Compound & Space group & Case & Method & ω_harm (64-site cell, 1 k-point) [cm^-1] \\
\hline
diamond cubic Si & Fd-3m & O–S complex (Oᵢ–S_Si), charge 0, Cs symmetry, local vibrational mode: the highest of 2, an asymmetric Si-O-Si stretch & HSE06 at r²SCAN's lattice & 940 \\